Simulation summary

formula  symmetry  case  theory  remark  theoretical band gap [eV]
trigonal Nd3La5O12  P3m1, trigonal  start: r²SCAN  GW (G0W0 from r2SCAN)  4f levels left out  5.70
monoclinic GaCdLiS3  Cc, monoclinic  -  r2SCAN+rVV10  -  2.86
trigonal Mg15Te4Se11  P3m1, trigonal  -  DD-r2SCANH with spin-orbit coupling  -  2.62
rhombohedral Mo6HfS14Br6Cl6  R-3m, rhombohedral  -  HSE  -  2.89
cubic PoO2  Fm-3m, cubic  -  r2SCAN+U  -  1.95
Mg30SnSe32  Pm-3m  -  HSE  -  1.11
Cd(OH)Cl  R3m  -  HSE  -  4.02
tetragonal CdMgRb2F6  P4/mmm, tetragonal  -  r²SCAN  -  5.36